DFT results

At the v2-sregTM level, Al3BP4 (Amm2) shows a theoretical direct band gap of 1.147 eV.
At the HSE12s level, tetragonal ordered Si$_{0.5}$Ge$_{0.5}$ (P-4m2) (ε_[100] = +2%, uniaxial) shows a theoretical direct band gap of 0.867 eV.
At the PET-OMAD-S (machine-learned potential) level, SrCaIr4Ge4 (Cmmm) shows a transverse elastic wave velocity in the polycrystal of 2.464 km s⁻¹ and a Debye temperature Θ$_{D}$ from the average sound velocity of 310.7 K.
According to DD-r2SCANH, cubic LiHfIrSn (F-43m) has a theoretical direct band gap of 2.838 eV.
At the DFT (PBEsol) level, MgAg2SiSe4 (I-42m) (-3% uniaxial strain along [001]) (remark: without LO-TO splitting) shows a highest optical phonon frequency at Γ of 397 cm^-1.
According to DFT (r2SCAN), orthorhombic InGa$_{2}$AlP$_{4}$ (Pmm2) has a lattice parameter a of 3.930 Å, a lattice parameter b of 3.935 Å, a lattice constant c of 11.18 Å, a volumetric mass density of 3.891 g/cc and a mean nearest-neighbour distance of 2.393 Å.
According to DFT (PBEsol), orthorhombic La$_{2}$RhPd (Amm2) has a lowest ω$_{opt}$(Γ) (< 0 if imaginary) of 66.20 cm^-1, a λ of 0.507 and an electron mean free path at room temperature of 5.134 nm.
According to DFT (PBEsol), HfTiIn (P4/nmm) (on the lattice of HfZrIn) has a lowest ω$_{opt}$(Γ) (< 0 if imaginary) of 63.93 cm^-1.